Crystal & Space group & System & Method & Remark & Result \\
\hline
(-111)-oriented monoclinic HfO$_2$ after surface hydroxylation (2.3 × 10¹⁴ terminal and 2.3 × 10¹⁴ bridging OH groups/cm²) & - & C atom (in C4H10Al; bonded to 3 H and C; one of 2 alike) of the adsorbed product of the step O-H* + AlEt3 → O-AlEt2* + C2H6, coverage 0.76 per nm² & HSE06 ΔSCF on r2SCAN+rVV10 geometries & its lab check passed, but had no case like this; the product may have lower forms & carbon 1s ionisation energy referred to the adsorbate-free surface's vacuum level after calibration against a single measured line 289.57 eV \\
CH$_3$CH(CH$_3$)NC(CH$_2$)NCH(CH$_3$)CH$_3$(ads) → CH$_3$CH(CH$_3$)NCCH$_2$(ads) + CH$_3$CH(CH$_3$)N(ads) on NiSi$_2$(111) with Si termination & - & - & rev-vdW-DF2 & - & carbon-nitrogen distance in the activated complex (bond being broken) 2.29 Å; TS imaginary mode frequency with a frozen slab (absolute value) 110 1/cm; net Bader charge on the adsorbate in the activated complex -2.24 e; E$_{ZPE}$(TS) − E$_{ZPE}$(IS) -0.06 eV \\
a-InGaZnO$_4$ cooled at a rate of 3 × 10¹² K/s & - & In atom (bonded to 5 O; 2.72 Å from the defect) at an O vacancy (charge 0; the missing O was bonded to 3 In and 1 Zn; nearest metals In at 1.4 Å, In at 2.0 Å, In at 2.7 Å, Zn at 2.7 Å and Ga at 3.1 Å) & r2SCAN meta-GGA & not checked against measurements; a learned potential made the glass; it may ionize in a larger cell; with the core hole its sign may differ & In 1s binding energy shift in the initial-state approximation, relative to the In mean in the pristine film 0.17 eV; initial-state indium 1s core-electron binding energy minus that of the same atom without the defect 0.19 eV \\
acid–base equilibrium [In(C$_2$H$_3$O$_2$)(H$_2$O)$_5$]²⁺ ⇌ H⁺ + [In(C$_2$H$_3$O$_2$)(OH)(H$_2$O)$_4$]⁺ in aqueous medium & - & ligand, in any protonation state: acetate & PBE0-D3(BJ)/SMD//B3LYP-D4 with 12 explicit outer waters & the same calculation in ωB97M-V/SMD missed its lab check; the method's mean absolute error on like measurements is 2.2 log units & −log₁₀ K$_a$ (T = 25 °C) 0.4 \\
vacant O site in amorphous In–Ga oxide (In:Ga = 1:2) & - & - & HSE06 hybrid DFT & a learned potential made the glass; not checked against measurements; the RPA puts such levels lower in energy & standard deviation among samples of the (+2/0) adiabatic transition level, each charge's most stable site 0.09 eV \\
a-Si$_3$N$_4$ with 4.3 NH$_2$/nm² and 4.3 NH/nm² & - & etch step (*N)3Si(NH2) + H2O(g) → (*N)2Si(NH2)(OH) + *NH (H2O breaking the Si-N back bond), at the Si that starts bonded to N at 1.73, N at 1.73, N at 1.79 and N at 1.79 Å, whose 1.79 Å bond breaks, 1.16 nm² cell & rev-vdW-DF2//r2SCAN+rVV10 & not checked against measurements; one patch of a glass that a learned potential made; one site of one small amorphous model; the surface is metastable, as it has a lower form & adsorption energy ΔE$_{ads}$ of the unreacted species (more negative = more strongly bound) -0.67 eV; reaction energy at the most favourable site found (product relative to separated reactants) -1.47 eV \\
clean Ru(0001) surface & - & hexafluoroacetylacetone (enol) adsorbed, 1.01 nm² cell & r2SCAN+rVV10 & - & shortest adsorbate–surface C–Ru distance (C of the adsorbate, Ru of the surface) 2.11 Å; shortest adsorbate–surface O–Ru distance (O of the adsorbate, Ru of the surface) 2.04 Å; maximum relative elongation of the molecule's O–C bonds on adsorption 12 %; net QTAIM (Bader) charge of the adsorbed species -1.09 e \\
rhombohedral LaAlO3 & R-3c & vacancy of La next to a vacancy of O, in its lowest form at each charge & DD-r2SCAN & rough, as the host's stress is far from linear; not checked against measurements & minimum principal component of the elastic dipole tensor, charge state -1, Fermi level at the valence band maximum (positive for expansion) -6.5 eV; median eigenvalue of P$_{ij}$ for q = -1 and E$_F$ = E$_v$ (positive = lattice expansion) 0.1 eV; maximum eigenvalue of the elastic dipole tensor P$_{ij}$ for q = -1 and E$_F$ = E$_{VBM}$ (positive = expansive) 3.1 eV \\
Ta$_2$Si (ditantalum silicide) & I4/mcm & off-center O on the Si site & LAK + defect scattering theory & not checked against measurements; spin-orbit coupling would change it & direction-averaged residual resistivity per atomic percent in the dilute limit 31.6 μΩ cm per at.% \\
clean Mo(110) surface & - & surface Mo atom (bonded to 10 Mo, and to B of the adsorbate; level with the adsorbate-free surface's top heavy atom) beside the adsorbed product of the step BCl3 → BCl2* + Cl*, coverage 0.89 per nm² & r2SCAN on r2SCAN+rVV10 geometries & the product may have lower forms & ground-state Bader charge of Mo 0.12 e; QTAIM charge of Mo in the presence of the core hole, including the hole's charge -0.36 e \\
amorphous Al$_2$O$_3$ surface with OH at an areal density of 7.2 nm⁻² & - & F atom (in a molecule with no bond to the surface; bonded to S; F-S 1.55 Å; one of 2 alike) of intact adsorbed SF4, coverage 0.90 per nm² & r2SCAN on r2SCAN+rVV10 geometries & one small patch, and a learned potential made the glass; the surface is metastable, as it has a lower form; partly dissociated, with a bond stretched by over 18%; at best metastable, as a reacted form is lower; less sure, as electrons probably drifted into a level that the hole pulls down & QTAIM charge of F in the presence of the core hole, including the hole's charge 0.04 e; number of electrons gained by the adsorbate on core-hole formation from Bader analysis, which overestimates the charge transfer 0.30 \\
single-layer MoS$_2$ with an amorphous HfO$_2$ overlayer & - & O atom (bonded to 2 Hf at 1.92 to 1.97 Å with an angle of 136°; 6.6 Å into the amorphous HfO2 from the interface) in a stack & HSE06 ΔSCF on HSE06+D3(BJ) geometries & atoms' shifts narrowly missed their lab check; one small model of the interface & E$_B$ − ⟨E$_B$⟩ for O 1s (average taken inside the amorphous HfO$_2$) -0.54 eV \\
RuSi (ruthenium monosilicide) & Pm-3m & B interstitial defect, most stable site, B next to 2 Si and 4 Ru, B taken from α-rhombohedral B & RPBE on rescaled r2SCAN geometries & not checked against measurements & solution energy without ZPE correction 2.49 eV \\
isolated slab with 8 metal-atom layers built from bulk ferroelectric Pca21 ZrO$_2$ in the (101) orientation & - & polar axis c, at -1.5% biaxial strain, with 1 × (OH⁻ added on the positive face and H⁺ added on the negative face) per 36 Å² cell & r2SCAN+rVV10 & not checked against measurements; sensitive to the arrangement of H & vacuum level difference between the polar faces (positive minus negative) -0.03 eV \\
low-density amorphous SiO$_2$ network & - & one He atom, at one cell's bottleneck, centred 3.31 Å from the nearest atom of the undisturbed glass, closest contact He to O 3.30 Å & PBE0-D3(BJ) on r2SCAN+rVV10 geometries & not checked against measurements; the glass is a bond-switching model; the top is approximate, as no saddle converged & gas permeation barrier, taken as the maximum insertion energy along the easiest path through the glass with respect to the free gas -0.03 eV; migration energy E$_m$ (deepest site to the peak of the lowest-barrier path across the glass) 0.02 eV \\
clean Cu(111) surface & - & removal of one surface atom as Cu(g), 0.66 nm² cell & rev-vdW-DF2//r2SCAN+rVV10 & not checked against measurements; an upper bound & lowest-energy removal cost among the sites examined, any ligands taken off the surface 4.41 eV \\
β-ZrF$_4$(100) decorated with a single ZrF$_4$ unit & - & reaction Zr* + 4 F* + 2 CH4(g) → ZrF2(CH3)2(g) + 2 HF(g) at the added Zr atom (originally bonded to 6 F), 1.54 nm² cell & r2SCAN+rVV10 & this method missed its lab check on which materials etch & overall reaction energy per removed atom 6.91 eV \\
reaction cyclo[CH(SiI3)CHCHCHCH]* → cyclo[CH(SiI2)CHCHCHCH]* + I* on Si-terminated C49-TiSi2(021) (axes a < c < b) & - & - & harmonic transition-state theory on RPBE//rev-vdW-DF2 & the reactant is unbound in this method, so this means little & log10 of the forward rate constant in s⁻¹ at 200 °C 6.6; log10 of the forward rate constant in s⁻¹ at 300 °C 7.7; log10 of the forward rate constant in s⁻¹ at 400 °C 8.4 \\
second transition state in the aqueous oxidation of the Ge-H bond of GeH(GeH3)F-H (a cluster model of germanium) by peracetic acid & - & 3 further explicit waters, etchant at 1 mol/L, multistep oxidation; at this point: Ge-O forms, H-O forms, Ge-H breaks and O-O breaks & ωB97M-V/SMD//B3LYP-D4 & probably too high, as this functional overestimates saddles with a long O-O bond & Ge-H Wiberg bond order (bond to the leaving group) 0.65; net atomic charge of the germanium centre from intrinsic atomic orbitals 0.77 e; leaving-hydrogen IAO charge 0.00 e; Wiberg bond index of the forming Ge–O bond 0.10 \\
amorphous In-Ga-Zn oxide (In:Ga:Zn = 2:3:1) & - & In atom (with a share of the trapped electrons; neighbours O at 2.13, 2.19, 2.21 and 2.34 Å; nearest metal Ga at 2.72 Å; 2.93 Å from the defect) at interstitial H (charge -1; as a hydroxyl; nearest metals Zn at 2.4 Å, In at 2.5 Å, In at 2.5 Å, In at 2.6 Å and In at 2.9 Å) & r2SCAN meta-GGA & not checked against measurements; a learned potential made the glass; metals trap two of the electrons, and in HSE06 such forms are almost never as stable as charge +1; includes a lasting rearrangement of the glass; without the cell's charged background, about 0.2 eV higher per unit of positive charge; with the core hole its sign may differ & In 1s binding energy shift in the initial-state approximation, relative to the In mean in the pristine film 0.12 eV; initial-state indium 1s core-electron binding energy minus that of the same atom without the defect 0.15 eV \\
splitting of chemisorbed AlCl2I into adsorbed AlClI and a chlorine adatom on Al-terminated Al3Ta(110) & - & - & harmonic transition-state theory on optB88-vdW//rev-vdW-DF2 & the same calculation in rev-vdW-DF2 missed its lab check on barriers & log10 of the forward rate constant in s⁻¹ at 200 °C 8.0; log10 of the forward rate constant in s⁻¹ at 300 °C 8.9; log10 of the forward rate constant in s⁻¹ at 400 °C 9.5; log10(k$_{rev}$/s⁻¹) at 300 °C, per site at unit coverages 12.3; log10 of the reaction probability per gas-surface collision at 300 °C 0.0 \\
aqueous oxidation of the Si-Si bond of Si(SiH3)(OH)2-SiH3 (a cluster model of silicon) by H2O2 with F⁻ & - & 3 further explicit waters, etchant at 1 mol/L, its parts already together, multistep oxidation & ωB97M-V/C-PCM//B3LYP-D4 & this method missed its lab check & G(reactant complex) − G(separated reactants) at 25 °C 3.6 kJ/mol; free energy of the adduct intermediate relative to the isolated reactants at 25 °C 47.7 kJ/mol; ΔG‡ of TS2 measured from the separated reactants at 25 °C (Si–O formation with Si–Si and O–O scission and 2 H transfers) 47.6 kJ/mol; ΔG$_{PC}$ relative to isolated reactants (T = 25 °C) -544.7 kJ/mol \\
T-phase (P4mm) PbTiO$_3$ (001) layer between two grounded Pt (001) contacts & - & 17 cation planes thick, ending in TiO2, fcc Pt strained to fit the film, abrupt single-domain model, with Zr in place of all the outermost cations at its top interface, at the bottom electrode & r2SCAN+rVV10 & this method missed its lab check; a band edge is near the Fermi level in r2SCAN+rVV10, so carriers may spill into the film; includes any change in the interface's bonding & electron barrier change ΔΦ$_n$ upon polarization switching (away from the electrode minus toward it) 0.53 eV; change in electron Schottky barrier height on polarization reversal, scaled to a thick film (P away from minus toward the electrode) 0.50 eV; effective screening length λ$_{eff}$ 0.024 Å \\
one Na adatom on defective free-standing monolayer 1T-PtSe$_2$ (one Pt vacancy) & - & - & HSE06+rVV10 on r2SCAN+rVV10 geometries & the same calculation in r2SCAN+rVV10 missed its lab check & energy of the transition state for crossing the sheet, with the free atom as zero -1.42 eV; E$_{TS}$ for penetration vs. adatom on the pristine sheet 0.19 eV \\
RuAl (ruthenium aluminide) & Pm-3m & in uniaxial strain normal to (111), lateral lattice held & r2SCAN meta-GGA & run without spin, though a magnetic state lies lower at the highest stress; past the first instability in r2SCAN & volume change at 36% tensile strain 36.0 %; volume change at 39% tensile strain 39.0 %; volume change at 42% tensile strain 42.0 % \\
LiPdGa$_2$ & Fm-3m & - & PBEsol + Boltzmann transport with electron-phonon scattering & the same calculation in r2SCAN missed its lab check & phonon-limited electrical resistivity at 295 K 9.88 micro-ohm cm; electron mean free path at 295 K, ρλ/ρ$_{ph}$ 11.2 nm \\
YAG (YAG) & - & As at the O position & DD-RSH-CAM & - & d$_{min}$(As–Al), q = 0 2.22 Å; magnitude of the As displacement from its lattice site for defect charge 0 0.42 Å; d$_{min}$(As–Al), q = -1 2.19 Å; magnitude of the As displacement from its lattice site for defect charge -1 0.43 Å \\
breakdown of CHNH$_2$ already adsorbed on Al-terminated θ-CuAl$_2$(001) into co-products NH$_2$* and CH* & - & - & harmonic transition-state theory on optB88-vdW//rev-vdW-DF2 & the same calculation in rev-vdW-DF2 missed its lab check on barriers & log10 of the forward rate constant in s⁻¹ at 200 °C 4.5; log10 of the forward rate constant in s⁻¹ at 300 °C 6.1; log10 of the forward rate constant in s⁻¹ at 400 °C 7.3; log10(k$_{rev}$/s⁻¹) at 300 °C, per site at unit coverages -2.9 \\
monoclinic gallium(III) oxide & - & Au interstitial defect & r2SCAN meta-GGA & the guest may have taken a host atom's site; this charge state isn't settled & Bader charge on Au for defect charge state q = +4 1.38 e \\
one Rh atom on a free-standing trigonal-prismatic (1H) NbS$_2$ monolayer lacking one S atom in the upper face and the S atom directly beneath it & - & - & rev-vdW-DF2 & not checked against measurements & through-plane migration barrier across the sheet from the landing site 1.56 eV \\
Be-doped polar orthorhombic Hf$_{0.5}$Zr$_{0.5}$O$_2$ (Pca2₁) with Be on 3.12% of cation sites and charge-compensating vacancies on 1.56% of O sites & - & (001) film at -2% biaxial strain, one quasi-random Zr16Hf15BeO63 cell & r2SCAN+rVV10 & - & mass density 8.192 g/cm^3; effective IR-active phonon frequency 325 1/cm \\
dissociation of [Co(C$_5$H$_7$O$_2$)(H$_2$O)$_4$]⁺ into [Co(C$_5$H$_7$O$_2$)(OH)(H$_2$O)$_3$] and H⁺ in aqueous solution & - & ligand, in any protonation state: acetylacetonate & ωB97M-V/SMD//B3LYP-D4 with 12 explicit outer waters & this method missed its lab check; the method's mean absolute error on like measurements is 1.6 log units & −log₁₀ K$_a$ (T = 25 °C) 7.1; standard-state reaction Gibbs free energy (25 °C) 40.4 kJ/mol \\